Calculated properties

C12H14CuN4O4 (No. 43) | r²SCAN+rVV10 | enthalpy of formation -0.29 eV per atom
Mg3NiIn3Ge2 (No. 189) | DFT (r2SCAN) | enthalpy of formation -0.14 eV per atom
NaVH3BP2O10 (No. 15) | r²SCAN+U | enthalpy of formation -2.24 eV per atom
Pd2Si (I4/mmm) | DFT (r2SCAN) | enthalpy of formation -0.62 eV per atom [observed: Pd2Si (P-62m): formation enthalpy = -240 kJ/mol (298 K)]